First-principles data

NbVO4 [P2_1/c, monoclinic] / r2SCAN+U / K/G: 2.29 / longitudinal wave velocity: 7.66 km/s / transverse elastic wave velocity vt: 4.02 km/s / mean sound velocity vm: 4.50 km/s / Debye temperature: 603 K / lower limit of lattice thermal conductivity: 1.8 W/m·K
CaCd(OH)2Cl2 [P3m1] / r2SCAN+rVV10 / K/G: 2.51 / longitudinal wave velocity: 4.70 km/s / transverse elastic wave velocity vt: 2.40 km/s / mean sound velocity vm: 2.69 km/s / Debye temperature: 323 K / lower limit of lattice thermal conductivity: 0.86 W/m·K
C22H24N2O8 [P-1, triclinic] / r2SCAN+rVV10 / K/G: 2.38 / longitudinal wave velocity: 4.06 km/s / transverse elastic wave velocity vt: 2.11 km/s / mean sound velocity vm: 2.36 km/s / Debye temperature: 339 K / lower limit of lattice thermal conductivity: 1.1 W/m·K
BaRuAl3 [Pm-3m] / r2SCAN (remark: metallic, and in good metals electrons carry most of the heat) / K/G: 1.47 / longitudinal wave velocity: 5.65 km/s / transverse elastic wave velocity vt: 3.37 km/s / mean sound velocity vm: 3.73 km/s / Debye temperature: 394 K / lower limit of lattice thermal conductivity: 0.87 W/m·K